DFT results

| compound | symmetry | case | method | CBM depth below vacuum [eV] |
|---|---|---|---|---|
| ZnWO4(001) | No. 14 | 7.7 Å thick film | DFT (PBEsol) | 5.01 |
| Cs2SrMnBr6(10-10) | No. 164 | 6.7 Å thick film | SOGGA | 2.72 |
| Fr4RbBr5(010) | No. 71 | 3.6 Å thick film | DFT (r2SCAN) | 1.09 |
| AgCuAl2Te4 | I-42m | (100) surface, 9.1 Å film | DFT (r2SCAN) | 4.22 |
| ordered Sb2S1.5Te1.5 | No. 10 | two-dimensional crystal, 1 monolayer | TPSS | 4.92 |
| LaInO3(010) | No. 11 | 8.2 Å thick film | rVV10 | 3.00 |
| Rb2MgCl2Br2 | I4/mmm | (100) surface, 12.5 Å film | hybrid DFT (HSE06) | 1.65 |
| TeO3 | No. 12 | two-dimensional crystal, layer count 2 | HSE06+D3 | 6.13 |